GGA-PBE gives Li1 Mg2 (No. 194) (+2% uniaxial strain along [0001], other dimensions held) an average distance from each atom to its closest neighbor of 3.110 Å, a shortest bond length from Li to its first coordination sphere of 3.110 Å and a maximum distance from Li to its first-shell neighbors of 3.151 Å.

HSE06@PBE predicts that Ga3SeS2 (C2/m) (+1.6% biaxial strain in the (010) plane) has a calculated Eg (direct) of 2.000 eV.

HSE06@PBE predicts that Ge2 O8 Si1 Sn1 (No. 10) (+2.25% shear strain between [001] and [010]) has a calculated Eg (direct) of 3.203 eV.

GGA-PBEsol predicts that Sc3Al2InN6 (C2/m) has a calculated density of 5.082 g/cm^3, an average distance from each atom to its closest neighbor of 2.106 Å, an a of 9.817 Å, a b-axis lattice constant of 4.383 Å, a c-axis lattice parameter of 6.212 Å and a conventional unit cell angle β of 108.6 degrees.

PBE+U predicts that K2Zn2Cr2O7 (Pnn2) has an a of 5.616 Å, a b-axis lattice constant of 8.388 Å and a c-axis lattice parameter of 9.698 Å.

PW91 gives Au1 In2 (No. 160) (+1.5% uniaxial strain along [0001]) a density of states N(E) averaged over approximately EF ± 0.2 eV of 0.438 states/eV per atom and an average electron speed at the Fermi level of 10.49 10⁵ m/s.

BLYP predicts that 8H-carborundum has a calculated Eg (direct) of 3.159 eV. Measurements on SiC (3C, F-43m) find a smallest direct gap of 6.0 eV (298 K).

GGA-PBE gives O6 Pb1 Sr1 Zr2 (No. 38) (on the lattice of BaSrZr2O6) a calculated energy band gap of 3.4 eV.